First-principles data

1. Ta3NbRu2 [Amm2]: rev-vdW-DF2 (remark: doubtful: it includes the strain energy of another functional's geometry) energy of mixing from Ta2Ru and Nb2Ru in the I4/mmm structure -2.158 meV/atom